DFT results

We ran AM05 on rhombohedral WTa2HfC4 [No. 160] (biaxially strained by -3% in the (0001) plane) and found that its electronic DOS in a window of about ±0.4 eV centered on the Fermi energy is 0.301 states/eV per atom.
When InGaSe2 [P-3m1] is calculated with PET-OMAD-S+D3(BJ) (machine-learned potential), the volume is 25.2 Å³ per atom.
When a nanosheet of gallium(II) sulfide (in-plane strain: +1.2%, biaxial) is calculated with r2SCAN+SOC, the theoretical smallest direct gap is 2.686 eV.
We ran PET-OMAD-S (machine-learned potential) on orthorhombic NbHf3O8 [No. 25] (-2.25% uniaxial deformation along [001]) and found that its strain-induced change in total energy is 5.545 meV/atom and its σ (uniaxial, tension positive) is -7.715 GPa.